Computed values

compound	space group	method	highest spin moment of any atom [Bohr magnetons]
NiP2SnSe6	C2	HSE03	1.447
MnK2Te2	Ibam	DFT-PBE	4.210